SrRu4Sb12 [#204]
functional: r2SCAN
square root of the per-axis mean-square displacement (MSD) of Sr at 0 K: 0.051 angstrom
square root of the per-axis mean-square displacement (MSD) of Ru at 0 K: 0.033 angstrom
square root of the per-axis mean-square displacement (MSD) of Sb at 0 K: 0.035 angstrom

Lu2MgS4 thiospinel
functional: r2SCAN
square root of the per-axis mean-square displacement (MSD) of Lu at 0 K: 0.035 angstrom
square root of the per-axis mean-square displacement (MSD) of Mg at 0 K: 0.058 angstrom
square root of the per-axis mean-square displacement (MSD) of S at 0 K: 0.051 angstrom

Mg4In2N [I41/amd]
functional: r2SCAN
square root of the per-axis mean-square displacement (MSD) of Mg at 0 K: 0.060 angstrom
square root of the per-axis mean-square displacement (MSD) of In at 0 K: 0.040 angstrom
square root of the per-axis mean-square displacement (MSD) of N at 0 K: 0.058 angstrom

ZnMnCr4Te8 [F-43m]
functional: r2SCAN+rVV10
square root of the per-axis mean-square displacement (MSD) of Zn at 0 K: 0.048 angstrom
square root of the per-axis mean-square displacement (MSD) of Mn at 0 K: 0.048 angstrom
square root of the per-axis mean-square displacement (MSD) of Cr at 0 K: 0.044 angstrom
square root of the per-axis mean-square displacement (MSD) of Te at 0 K: 0.038 angstrom

ferroelectric CDP
functional: r2SCAN
square root of the per-axis mean-square displacement (MSD) of Cs at 0 K: 0.051 angstrom
square root of the per-axis mean-square displacement (MSD) of H at 0 K: 0.126 angstrom
square root of the per-axis mean-square displacement (MSD) of P at 0 K: 0.052 angstrom
square root of the per-axis mean-square displacement (MSD) of O at 0 K: 0.077 angstrom

FeB-type LaCu
functional: r2SCAN
square root of the per-axis mean-square displacement (MSD) of La at 0 K: 0.042 angstrom
square root of the per-axis mean-square displacement (MSD) of Cu at 0 K: 0.052 angstrom

Er3GaS6 [#36]
functional: r2SCAN
square root of the per-axis mean-square displacement (MSD) of Er at 0 K: 0.034 angstrom
square root of the per-axis mean-square displacement (MSD) of Ga at 0 K: 0.042 angstrom
square root of the per-axis mean-square displacement (MSD) of S at 0 K: 0.050 angstrom

BaCu2CoSe4 [#40]
functional: r2SCAN
square root of the per-axis mean-square displacement (MSD) of Ba at 0 K: 0.043 angstrom
square root of the per-axis mean-square displacement (MSD) of Cu at 0 K: 0.050 angstrom
square root of the per-axis mean-square displacement (MSD) of Co at 0 K: 0.046 angstrom
square root of the per-axis mean-square displacement (MSD) of Se at 0 K: 0.046 angstrom

BaSrRhO3 [C2/m]
functional: r2SCAN
square root of the per-axis mean-square displacement (MSD) of Ba at 0 K: 0.036 angstrom
square root of the per-axis mean-square displacement (MSD) of Sr at 0 K: 0.039 angstrom
square root of the per-axis mean-square displacement (MSD) of Rh at 0 K: 0.033 angstrom
square root of the per-axis mean-square displacement (MSD) of O at 0 K: 0.060 angstrom

MgCoGaO4 [#91]
functional: r2SCAN+U
square root of the per-axis mean-square displacement (MSD) of Mg at 0 K: 0.046 angstrom
square root of the per-axis mean-square displacement (MSD) of Co at 0 K: 0.032 angstrom
square root of the per-axis mean-square displacement (MSD) of Ga at 0 K: 0.034 angstrom
square root of the per-axis mean-square displacement (MSD) of O at 0 K: 0.049 angstrom

Ca3PI3 [#214]
functional: r2SCAN+rVV10
square root of the per-axis mean-square displacement (MSD) of Ca at 0 K: 0.054 angstrom
square root of the per-axis mean-square displacement (MSD) of P at 0 K: 0.053 angstrom
square root of the per-axis mean-square displacement (MSD) of I at 0 K: 0.045 angstrom

RbAuBr4 [P21/c]
functional: r2SCAN+rVV10
square root of the per-axis mean-square displacement (MSD) of Rb at 0 K: 0.060 angstrom
square root of the per-axis mean-square displacement (MSD) of Au at 0 K: 0.040 angstrom
square root of the per-axis mean-square displacement (MSD) of Br at 0 K: 0.056 angstrom

ZnAl10O16 [R3m]
functional: r2SCAN
square root of the per-axis mean-square displacement (MSD) of Zn at 0 K: 0.038 angstrom
square root of the per-axis mean-square displacement (MSD) of Al at 0 K: 0.042 angstrom
square root of the per-axis mean-square displacement (MSD) of O at 0 K: 0.049 angstrom

Ba7Fe(BO3)6 [R-3]
functional: r2SCAN+U
square root of the per-axis mean-square displacement (MSD) of Ba at 0 K: 0.040 angstrom
square root of the per-axis mean-square displacement (MSD) of Fe at 0 K: 0.042 angstrom
square root of the per-axis mean-square displacement (MSD) of B at 0 K: 0.056 angstrom
square root of the per-axis mean-square displacement (MSD) of O at 0 K: 0.064 angstrom

CaCrTeO6 [#163]
functional: r2SCAN
square root of the per-axis mean-square displacement (MSD) of Ca at 0 K: 0.049 angstrom
square root of the per-axis mean-square displacement (MSD) of Cr at 0 K: 0.038 angstrom
square root of the per-axis mean-square displacement (MSD) of Te at 0 K: 0.030 angstrom
square root of the per-axis mean-square displacement (MSD) of O at 0 K: 0.055 angstrom

Mg2Sc3CrS8 [#166]
functional: r2SCAN
square root of the per-axis mean-square displacement (MSD) of Mg at 0 K: 0.058 angstrom
square root of the per-axis mean-square displacement (MSD) of Sc at 0 K: 0.048 angstrom
square root of the per-axis mean-square displacement (MSD) of Cr at 0 K: 0.044 angstrom
square root of the per-axis mean-square displacement (MSD) of S at 0 K: 0.051 angstrom

Fe3Si2O8 [#14]
functional: r2SCAN+U
square root of the per-axis mean-square displacement (MSD) of Fe at 0 K: 0.040 angstrom
square root of the per-axis mean-square displacement (MSD) of Si at 0 K: 0.041 angstrom
square root of the per-axis mean-square displacement (MSD) of O at 0 K: 0.054 angstrom

AgRhGeS4 [Imma]
functional: r2SCAN
square root of the per-axis mean-square displacement (MSD) of Ag at 0 K: 0.044 angstrom
square root of the per-axis mean-square displacement (MSD) of Rh at 0 K: 0.032 angstrom
square root of the per-axis mean-square displacement (MSD) of Ge at 0 K: 0.041 angstrom
square root of the per-axis mean-square displacement (MSD) of S at 0 K: 0.046 angstrom

Cu2ZnSnSeS3 [#1]
functional: r2SCAN
square root of the per-axis mean-square displacement (MSD) of Cu at 0 K: 0.053 angstrom
square root of the per-axis mean-square displacement (MSD) of Zn at 0 K: 0.048 angstrom
square root of the per-axis mean-square displacement (MSD) of Sn at 0 K: 0.038 angstrom
square root of the per-axis mean-square displacement (MSD) of Se at 0 K: 0.042 angstrom
square root of the per-axis mean-square displacement (MSD) of S at 0 K: 0.050 angstrom

AgTe3 [#229]
functional: r2SCAN+rVV10
square root of the per-axis mean-square displacement (MSD) of Ag at 0 K: 0.053 angstrom
square root of the per-axis mean-square displacement (MSD) of Te at 0 K: 0.042 angstrom

NdPt5 [#191]
functional: r2SCAN
square root of the per-axis mean-square displacement (MSD) of Nd at 0 K: 0.041 angstrom
square root of the per-axis mean-square displacement (MSD) of Pt at 0 K: 0.031 angstrom

BaBe2Si2O7 [Pmn21]
functional: r2SCAN
square root of the per-axis mean-square displacement (MSD) of Ba at 0 K: 0.039 angstrom
square root of the per-axis mean-square displacement (MSD) of Be at 0 K: 0.058 angstrom
square root of the per-axis mean-square displacement (MSD) of Si at 0 K: 0.040 angstrom
square root of the per-axis mean-square displacement (MSD) of O at 0 K: 0.054 angstrom

ErB2C2 [P4/mbm]
functional: r2SCAN
square root of the per-axis mean-square displacement (MSD) of Er at 0 K: 0.030 angstrom
square root of the per-axis mean-square displacement (MSD) of B at 0 K: 0.053 angstrom
square root of the per-axis mean-square displacement (MSD) of C at 0 K: 0.052 angstrom

BaCuF4 [Cmc21]
functional: r2SCAN
square root of the per-axis mean-square displacement (MSD) of Ba at 0 K: 0.040 angstrom
square root of the per-axis mean-square displacement (MSD) of Cu at 0 K: 0.042 angstrom
square root of the per-axis mean-square displacement (MSD) of F at 0 K: 0.068 angstrom

RuSeS [P213]
functional: r2SCAN
square root of the per-axis mean-square displacement (MSD) of Ru at 0 K: 0.030 angstrom
square root of the per-axis mean-square displacement (MSD) of Se at 0 K: 0.033 angstrom
square root of the per-axis mean-square displacement (MSD) of S at 0 K: 0.042 angstrom

Ca5Te4S [#71]
functional: r2SCAN+rVV10
square root of the per-axis mean-square displacement (MSD) of Ca at 0 K: 0.055 angstrom
square root of the per-axis mean-square displacement (MSD) of Te at 0 K: 0.039 angstrom
square root of the per-axis mean-square displacement (MSD) of S at 0 K: 0.058 angstrom

KCaVO4 [#63]
functional: r2SCAN
square root of the per-axis mean-square displacement (MSD) of K at 0 K: 0.058 angstrom
square root of the per-axis mean-square displacement (MSD) of Ca at 0 K: 0.050 angstrom
square root of the per-axis mean-square displacement (MSD) of V at 0 K: 0.039 angstrom
square root of the per-axis mean-square displacement (MSD) of O at 0 K: 0.065 angstrom

Na4FeO3 [#9]
functional: r2SCAN+U
square root of the per-axis mean-square displacement (MSD) of Na at 0 K: 0.067 angstrom
square root of the per-axis mean-square displacement (MSD) of Fe at 0 K: 0.046 angstrom
square root of the per-axis mean-square displacement (MSD) of O at 0 K: 0.063 angstrom

rhombohedral neodymium oxide fluoride [#166]
functional: r2SCAN
square root of the per-axis mean-square displacement (MSD) of Nd at 0 K: 0.031 angstrom
square root of the per-axis mean-square displacement (MSD) of O at 0 K: 0.054 angstrom
square root of the per-axis mean-square displacement (MSD) of F at 0 K: 0.060 angstrom

CaAl2SiO6 [#9]
functional: r2SCAN
square root of the per-axis mean-square displacement (MSD) of Ca at 0 K: 0.046 angstrom
square root of the per-axis mean-square displacement (MSD) of Al at 0 K: 0.043 angstrom
square root of the per-axis mean-square displacement (MSD) of Si at 0 K: 0.039 angstrom
square root of the per-axis mean-square displacement (MSD) of O at 0 K: 0.053 angstrom

SnV3O8 [#1]
functional: r2SCAN+U
square root of the per-axis mean-square displacement (MSD) of Sn at 0 K: 0.030 angstrom
square root of the per-axis mean-square displacement (MSD) of V at 0 K: 0.036 angstrom
square root of the per-axis mean-square displacement (MSD) of O at 0 K: 0.053 angstrom

LiTaO2 [P63/mmc]
functional: r2SCAN
square root of the per-axis mean-square displacement (MSD) of Li at 0 K: 0.087 angstrom
square root of the per-axis mean-square displacement (MSD) of Ta at 0 K: 0.023 angstrom
square root of the per-axis mean-square displacement (MSD) of O at 0 K: 0.049 angstrom